Simulation summary

diffusion of the pair of substitutional Mn and a vacancy on Si sites along the coincidence interface of tetragonal MoSi2(110) with Ti-terminated TiN(111), 4:9 coincidence cell, rotation angle 0.1°, TiN strained by 0.9% and 0.6%; RPBE (remark: the same calculation in r2SCAN missed its lab check; an idealized interface); E_segr vs the same defect in bulk MoSi2 (<0 = bound): -1.29 eV
diffusion of the pair of substitutional P and a vacancy on Si sites along the (112)[1-10] symmetric tilt grain boundary in C11b MoSi2; DFT (PBEsol) (remark: not checked against measurements); E_segr vs the same defect in bulk MoSi2 (<0 = bound): -2.09 eV